DFT results

Within hybrid DFT (HSE06), cobalt at an interstitial site in gallium arsenide (charge +1, spin 1, about Td symmetry, nucleus: As with 4 Ga at 2.45 to 2.46 Å, 6.34 Å from the atom with the most spin, mean of 24 alike) (remark: the isotropic part lacks core polarization; in a test radical the isotropic part was over 25% off the all-electron value) is found to have a principal ⁷⁵As hyperfine value (smallest in size) of 1.21 MHz, a principal ⁷⁵As hyperfine value (middle in size) of 1.26 MHz and a principal ⁷⁵As hyperfine value (largest in size) of 1.89 MHz.